Simulation summary

optB88-vdW predicts that Fe3Pd2Pt2Ni2 (space group Cm) (remark: doubtful: it includes the strain energy of another functional's geometry) has a Fe3Pt4Ni2–Fe3Pd4Ni2 mixing energy (C2/m endmembers as reference) of -6.392 meV per atom.
optB88-vdW predicts that Fe3Pd3PtNi2 (space group Cm) (remark: doubtful: it includes the strain energy of another functional's geometry) has a Fe3Pt4Ni2–Fe3Pd4Ni2 mixing energy (C2/m endmembers as reference) of 1.193 meV per atom.
optB88-vdW gives Fe3PdPt3Ni2 (space group Cm) (remark: doubtful: it includes the strain energy of another functional's geometry) a Fe3Pt4Ni2–Fe3Pd4Ni2 mixing energy (C2/m endmembers as reference) of 2.268 meV per atom.